DFT results

formula	space group	case	functional	remark	ΔE_sub [eV]
Cd7S3Se2Te2	Imm2, orthorhombic	As_Te, sublattice concentration 1/4	DFT-PBEsol	doubtful	1.31
double perovskite WNiCa2O6	-	Pt_Ni, sublattice concentration 1/4	optPBE-vdW	doubtful: it includes the strain energy of another functional's geometry	2.74
Au2Nb	P6/mmm, hexagonal	Sc_Nb, sublattice concentration 1/9	DFT-r2SCAN	doubtful	-1.82
Ga2YSb	P4/mmm, tetragonal	Al_Sb, sublattice concentration 1/8	r2SCAN-L	-	0.11
platinous sulfide	P4_2/m, tetragonal	Zr_Pt (site 1 of 3), sublattice concentration 1/16	DFT-PBEsol	-	-1.70
Al3In3As4Sb2	P2, monoclinic	Mg_In (next to 2 As and 2 Sb), sublattice concentration 1/6	rVV10	doubtful: it includes the strain energy of another functional's geometry	-0.19
HgO	P3221	Mn substituting for Hg, 1 in 12	r2SCAN+rVV10	doubtful	-2.56
wurtz-kesterite SnZnLi2Se4	-	Pb_Li (site 1 of 2), sublattice concentration 1/8	PET-OMat-S (machine-learned potential)	-	2.02